Computed values

Crystal  System  Functional  Remark  Result
clean (111) surface of iridium  band of the symmetric Ir-C stretch of CH bonded to two C and Ir (one mode per cell) at the reacting site after the step RuCp2 → Ru(C5H5)* + C5H5*, computational cell 1.0 nm² in area  DFT (PBEsol)  not checked against measurements; the product may have lower forms  IR intensity per cell from the dynamic dipole normal to the surface 0.6 km/mol
MoO2I2(a) → MoO2I(a) + I(a) on the Mo(321) surface with a preadsorbed oxygen density of 10.8 atoms/nm²  slab area 1.11 × 10⁻¹⁴ cm² per cell  rev-vdW-DF2  this method missed its lab check on clean surfaces' barriers; the layer rearranges into a higher form than its reference, and a lower one may exist  apparent activation barrier, referenced to the gas-phase reactant -3.10 eV; transition-state energy relative to that on the clean surface, both referenced to the gas phase 3.77 eV
the third transition state in the aqueous cleavage of the Si-O bond of Si(OH)3-OH by water (helped by NH3)  3 further explicit waters, etchant at 1 mol/L, associative path; at this point: H transfer  ωB97M-V/SMD//B3LYP-D4  -  Wiberg bond order between the central Si and the leaving O 0.46; intrinsic atomic orbital (IAO) charge on the Si center 1.87 e; IAO atomic charge on the departing O atom -0.79 e
two-layer SnSSe on SnS2 heterostructure in the AbC BaC stacking, with Se-Sn-S sequence from the bottom in the top layer  site letters run upward, cations lowercase and anions uppercase, layers constrained to equal in-plane lattice constants  rev-vdW-DF2  not checked against measurements; sensitive to the choice of valence shells  energy referenced to the AbC AcB stacking order 3.36 meV per unit cell; spacing of the atomic planes bounding the van der Waals gap 2.992 Å
(0001)-oriented β-Si3N4 with surface concentrations of 6.0 × 10¹⁴ NH2/cm² and 6.0 × 10¹⁴ NH/cm²  C atom (in C5CrO5; bonded to O and Cr; one of 5 alike) of the adsorbed product of the step Cr(CO)6 → Cr(CO)5* + CO, surface coverage 0.67 nm⁻²  r2SCAN+rVV10  the product may have lower forms  length of the C–O bond 1.15 Å; length of the C–Cr bond 1.89 Å; vertical distance above the highest heavy atom of the adsorbate-free surface 2.2 Å
gaseous SbCl3(SMe2)  name: trichloro(dimethyl sulfide)antimony  binary-encounter-Bethe (BEB) theory on Hartree-Fock orbitals with an ωB97M-V threshold  this method missed its lab check  maximum total ionisation cross section by electron impact 22.5 Å²
NiAl (110) surface, bare before adsorption, with 13.0 × 10¹⁴ S atoms/cm² adsorbed  periodic surface cell, 0.92 nm² in area  r2SCAN+rVV10  a rebuilt layer, which a real surface needn't reach; r2SCAN+rVV10's magnetism here may be an artefact  mean Bader charge before modification of surface Al bonded to 1 S of the added atoms 1.68 e; post-modification mean Bader charge of surface Al bound to 1 added S 1.97 e; starting mean length of the surviving Al–Ni back bonds at surface Al to which 1 added S will be bonded 2.498 Å; mean bond distance from surface Al carrying 1 added S to its back-bonded Ni neighbours, intact bonds, after modification 2.462 Å
fluorinated anatase TiO2(101) bearing F at 5.2 terminal and 5.2 bridging sites per nm²  C atom (bonded to H, N and C; one of 2 alike) of intact adsorbed pyridine, surface coverage 0.86 nm⁻²  HSE06 ΔSCF on r2SCAN+rVV10 geometries  its lab check passed, but had no case like this  C 1s core-level binding energy (CLBE, from the surface's pre-adsorption vacuum level, aligned to one measured peak) 292.29 eV